First-principles data

Within PET-MAD-S 1.6 (machine-learned potential), SnGe$_{3}$AsS$_{2}$Cl (space group Pm, No. 6) (remark: doubtful: it includes the strain energy of another functional's geometry) is found to have an energy of mixing from Sn4AsS2Cl and Ge4AsS2Cl in the Pm structure of 40.69 meV/atom.

Sn$_{3}$GeAsS$_{2}$Cl (space group Pm, No. 6) was studied in PET-MAD-S 1.6 (machine-learned potential) (remark: doubtful: it includes the strain energy of another functional's geometry), where its energy of mixing from Sn4AsS2Cl and Ge4AsS2Cl in the Pm structure equals -26.94 meV/atom.